At the PET-OMat-S (machine-learned potential) level, Ti₃RhCo₅Ir₃ (P2/m) shows a bulk elastic modulus of 215 GPa.

At the PET-OMat-S (machine-learned potential) level, LaScZnIn (P4₂/mmc) shows a bulk elastic modulus of 51 GPa.

According to PET-MAD-S 1.6+D3(BJ) (machine-learned potential), WMoS3Te (Cm) has a bulk elastic modulus of 53 GPa.

At the PET-OMat-S (machine-learned potential) level, CoPdNi (C2/m) shows a bulk elastic modulus of 178 GPa.

According to MACE-MPA-0 (machine-learned potential), Zr₃GeSi (Cmmm) has a bulk elastic modulus of 124 GPa.

At the PBEsol level, Ti6C2O (P42/mnm) shows a bulk elastic modulus of 198 GPa.

According to SevenNet-l3i5 (machine-learned potential), NiAu₂In (I4/mmm) has a bulk elastic modulus of 135 GPa.

At the PET-MAD-S 1.6 (machine-learned potential) level, Nb₆PtGa (I4/mmm) shows a bulk elastic modulus of 169 GPa.

At the MACE-MPA-0 (machine-learned potential) level, RbAgC₂ (P4/mmm) shows a bulk elastic modulus of 34 GPa.

According to PBEsol, ScHf₃C₂S₂ (P3m1) has a bulk elastic modulus of 173 GPa.

According to SevenNet-0 (machine-learned potential), Mg₂PbSe₂Te (Cmc2₁) has a bulk elastic modulus of 36 GPa.

At the SevenNet-l3i5 (machine-learned potential) level, LaPd₂Ga (R3̄m) shows a bulk elastic modulus of 95 GPa.